| Formula | System | Method | Remark | Isotropic Ga-69 hyperfine coupling of the atom with the most spin (charge state 0) [MHz] |
|---|---|---|---|---|
| missing nitrogen atom with 2 added hydrogen atoms near the GaN(0001)/Al₂O₃ interface | 6.2 Å deep in GaN, interface 2, N-face (0001̄) GaN/Al₂O₃ | hybrid DFT (HSE06) | one site in one model; this method missed its lab check | 974.9 |